Computed values

Crystal  Symmetry  System  Functional  Result
SrCrO4  P21/c  neutral Cr vacancy, Cr-rich  DFT (r2SCAN)  ΔE$_f$ 10.46 eV
LuCuO2  P63/mmc  (11-20) surface, ending in LuCuO2 over LuCuO2, from the bulk band edges  hybrid DFT (HSE06)  ionization energy 4.94 eV